compound & system & functional & remark & ⁷¹Ga quadrupole coupling constant (C_Q) [MHz] \\
\hline
non-crystalline InGaZnO4 & Ga atom (bonded to 4 O; 3.75 Å from the defect) at an O vacancy (charge +2; the missing O was bonded to 1 In and 3 Zn; nearest metals Zn at 2.2 Å, In at 2.2 Å, Zn at 2.4 Å, Zn at 2.5 Å and Zn at 3.3 Å) & LAK on r2SCAN geometries & such values missed their lab check; a learned potential made the glass & -7.6 \\